Computed values

C15H10KNO5 in No. 4 | r2SCAN+rVV10 shifted to the HSE06 gap | threshold energy for direct absorption of 1 per micrometer 2.97 eV | calculated absorption onset energy minus bandgap 0.04 eV | threshold energy for direct absorption of 10 per micrometer 3.38 eV | direct absorption coefficient at 589 nm 0.00 per μm | ideal solar conversion efficiency of a 0.5 micron thick PV cell without phonon-assisted absorption 4.7 %
TbPrH2Cl4 in No. 187 | r2SCAN+rVV10 shifted to the HSE06 gap (remark: 4f levels left out) | threshold energy for direct absorption of 1 per micrometer 5.09 eV | calculated absorption onset energy minus bandgap 0.00 eV | threshold energy for direct absorption of 10 per micrometer 5.49 eV | direct absorption coefficient at 589 nm 0.00 per μm | ideal solar conversion efficiency of a 0.5 micron thick PV cell without phonon-assisted absorption 0.0 %
Zn3NaF7 in No. 15 | r2SCAN shifted to the HSE06 gap | threshold energy for direct absorption of 1 per micrometer 6.93 eV | calculated absorption onset energy minus bandgap 1.62 eV | threshold energy for direct absorption of 10 per micrometer 7.79 eV | direct absorption coefficient at 589 nm 0.00 per μm | ideal solar conversion efficiency of a 0.5 micron thick PV cell without phonon-assisted absorption 0.0 %
Na2BiScO4 in P2/m | r2SCAN shifted to the HSE06 gap+SOC | threshold energy for direct absorption of 1 per micrometer 3.08 eV | calculated absorption onset energy minus bandgap 0.23 eV | threshold energy for direct absorption of 10 per micrometer 3.62 eV | direct absorption coefficient at 589 nm 0.00 per μm | ideal solar conversion efficiency of a 0.5 micron thick PV cell without phonon-assisted absorption 3.2 %
Li2CrV(P2O7)2 in P1 | r2SCAN+U shifted to the HSE06 gap | threshold energy for direct absorption of 1 per micrometer 3.47 eV | calculated absorption onset energy minus bandgap 0.05 eV | threshold energy for direct absorption of 10 per micrometer 6.37 eV | direct absorption coefficient at 589 nm 0.00 per μm | ideal solar conversion efficiency of a 0.5 micron thick PV cell without phonon-assisted absorption 0.6 %
C14H14OSe in No. 2 | r2SCAN+rVV10 shifted to the HSE06 gap | threshold energy for direct absorption of 1 per micrometer 4.42 eV | calculated absorption onset energy minus bandgap 0.05 eV | threshold energy for direct absorption of 10 per micrometer 4.59 eV | direct absorption coefficient at 589 nm 0.00 per μm | ideal solar conversion efficiency of a 0.5 micron thick PV cell without phonon-assisted absorption 0.0 %
cryolite-type CuNa3F6 | r2SCAN shifted to the HSE06 gap | threshold energy for direct absorption of 1 per micrometer 4.49 eV | calculated absorption onset energy minus bandgap 0.23 eV | threshold energy for direct absorption of 10 per micrometer 4.59 eV | direct absorption coefficient at 589 nm 0.00 per μm | ideal solar conversion efficiency of a 0.5 micron thick PV cell without phonon-assisted absorption 0.0 %
YPbTlCl6 in No. 163 | r2SCAN+rVV10 shifted to the HSE06 gap | threshold energy for direct absorption of 1 per micrometer 5.02 eV | calculated absorption onset energy minus bandgap 0.04 eV | threshold energy for direct absorption of 10 per micrometer 5.42 eV | direct absorption coefficient at 589 nm 0.00 per μm | ideal solar conversion efficiency of a 0.5 micron thick PV cell without phonon-assisted absorption 0.0 %
PuHg2F8 in No. 5 | r2SCAN shifted to the HSE06 gap | threshold energy for direct absorption of 1 per micrometer 3.72 eV | calculated absorption onset energy minus bandgap 0.03 eV | threshold energy for direct absorption of 10 per micrometer 5.29 eV | direct absorption coefficient at 589 nm 0.00 per μm | ideal solar conversion efficiency of a 0.5 micron thick PV cell without phonon-assisted absorption 0.5 %
ordered Na1.5Li0.5MnO3 in No. 12 | r2SCAN+U shifted to the HSE06 gap | threshold energy for direct absorption of 1 per micrometer 3.79 eV | calculated absorption onset energy minus bandgap 0.09 eV | threshold energy for direct absorption of 10 per micrometer 3.95 eV | direct absorption coefficient at 589 nm 0.00 per μm | ideal solar conversion efficiency of a 0.5 micron thick PV cell without phonon-assisted absorption 0.3 %
Ga6Ca5O14 in No. 36 | r2SCAN shifted to the HSE06 gap | threshold energy for direct absorption of 1 per micrometer 4.94 eV | calculated absorption onset energy minus bandgap 0.03 eV | threshold energy for direct absorption of 10 per micrometer 5.77 eV | direct absorption coefficient at 589 nm 0.00 per μm | ideal solar conversion efficiency of a 0.5 micron thick PV cell without phonon-assisted absorption 0.0 %
C9H8OS in No. 19 | r2SCAN+rVV10 shifted to the HSE06 gap | threshold energy for direct absorption of 1 per micrometer 4.14 eV | calculated absorption onset energy minus bandgap 0.03 eV | threshold energy for direct absorption of 10 per micrometer 4.20 eV | direct absorption coefficient at 589 nm 0.00 per μm | ideal solar conversion efficiency of a 0.5 micron thick PV cell without phonon-assisted absorption 0.0 %